{"compound": "a-HfO2 (6.7 OH/nm²)", "system": "reaction [C4H11O3P]* + Ru(tmm)(CO)3 → [C4H11O3P]Ru(tmm)(CO)2* + CO (Ru(tmm)(CO)3 = tricarbonyl(trimethylenemethane)ruthenium) at a full inhibitor layer of butylphosphonic acid (bound by BuPO3H2 + OH* → PC4H10O3* + H2O; 3.3 per nm²), 1.19 nm² cell, gas at 10 Pa", "method": "transition-state theory on ωB97M-V//r2SCAN+rVV10", "remark": "not checked against measurements; one patch of a glass that a learned potential made; with estimated vibrations", "log10 of the net rate per site in s⁻¹ at 150 °C, ignoring competing reactions": -19.6, "log10 of the net rate per site in s⁻¹ at 250 °C, ignoring competing reactions": -15.9, "log10 of the net rate per site in s⁻¹ at 350 °C, ignoring competing reactions": -13.4}
{"compound": "a-SiO2 (4.1 OH/nm²)", "system": "reaction O-H* + Hf(OtBu)4 → O-Hf(OtBu)3* + tBuOH (Hf(OtBu)4 = tetrakis(tert-butoxo)hafnium) at a full inhibitor layer of trimethoxy(propyl)silane (bound by Si(nPr)(OMe)3 + H* → SiC5H13O2* + CH4O; 2.8 per nm²), less one molecule per cell,, 1.45 nm² cell, gas at 10 Pa", "method": "transition-state theory on ωB97M-V//r2SCAN+rVV10", "remark": "not checked against measurements; crowded by its periodic images; one patch of a glass that a learned potential made; the slab has a lower form; with estimated vibrations", "log10 of the net rate per site in s⁻¹ at 150 °C, ignoring competing reactions": -12.6, "log10 of the net rate per site in s⁻¹ at 250 °C, ignoring competing reactions": -11.9, "log10 of the net rate per site in s⁻¹ at 350 °C, ignoring competing reactions": -11.4}